Computed values

Compound; Case; Theory; Remark; Result
cubic boron nitride; S incorporated on the N sublattice neighboring an interstitial H atom, charge +1, spin 1/2, about Cs symmetry, nucleus: B with 3 N at 1.52 to 1.54 Å and 1 S at 1.78 Å, 2.57 Å from the atom with the most spin; HSE06 hybrid DFT; "this charge is never the stable one; in a test radical the isotropic part was over 25% off the all-electron value"; "smallest-magnitude principal value of the ¹¹B hyperfine tensor 15.3 MHz; ¹¹B principal hyperfine component A2 (intermediate in magnitude) 16.5 MHz; ¹¹B principal hyperfine component Azz (largest in magnitude) 22.0 MHz; core contribution to A_iso(¹¹B) -1.35 MHz"
bilayer of a-Al₂O₃ on top of a-InGa₃Zn₂O₈; "O atom (bonded to 3 Al at 1.79 to 1.97 Å; 3.6 Å from the defect's centre; 2.5 Å into the amorphous Al2O3 from the interface) at an O vacancy with added 2 H (charge +2; 0.1 Å into the amorphous Al2O3 from the interface) in a stack"; r²SCAN ΔSCF on HSE06 geometries; "atoms' shifts narrowly missed their lab check; one small model of the interface; includes a wider rearrangement of the stack"; O 1s CLS vs. mean BE inside defect-free a-Al₂O₃ 0.46 eV